Computed values

B6 Fe1 Ni5 in Amm2, No. 38 by r2SCAN+rVV10 → D(E) averaged from about 0.4 eV below to about 0.4 eV above EF 0.304 states/eV per atom, spin polarization near EF -4.88 %, largest single-site spin moment (m_max) 1.591 μ_B
Fe6 Hf1 Zn6 in C2/m, No. 12 by HSE06 → D(E) averaged from about 0.4 eV below to about 0.4 eV above EF 0.392 states/eV per atom, spin polarization near EF -15.12 %, largest single-site spin moment (m_max) 3.058 μ_B
Te1 V3 in Pm-3n, No. 223, Cr incorporated on the vanadium sublattice, 1/24 substitution by r2SCAN+rVV10 → D(E) averaged from about 0.4 eV below to about 0.4 eV above EF 0.627 states/eV per atom
Co3 Mn4 Rh1 in I4/mmm, No. 139 by r2SCAN → D(E) averaged from about 0.4 eV below to about 0.4 eV above EF 0.754 states/eV per atom, spin polarization near EF 57.74 %, largest single-site spin moment (m_max) 3.242 μ_B
L12 titanium trialuminide in Pm-3m, No. 221, Li incorporated on the Al sublattice, 1/24 substitution by r2SCAN+rVV10 → D(E) averaged from about 0.4 eV below to about 0.4 eV above EF 0.483 states/eV per atom
Al1 N2 Si1 Ti4 in P-6m2, No. 187, neutral N-on-Si antisite defect, 32 atoms per supercell by r2SCAN+D3(BJ)-ATM → D(E) averaged from about 0.4 eV below to about 0.4 eV above EF 0.414 states/eV per atom
Mg1 Zr3 in Pmmn, No. 59 by PBEsol → D(E) averaged from about 0.4 eV below to about 0.4 eV above EF 1.052 states/eV per atom
In6GaSn2 in C2/m, neutral Ga-on-Sn antisite, 27-atom cell by HISS → D(E) averaged from about 0.4 eV below to about 0.4 eV above EF 0.396 states/eV per atom